calcium titanium tin oxide (Ca2TiSnO6) in P4/mmm | PBEsol | harmonic mean of the directional hole effective masses 1.159 m_e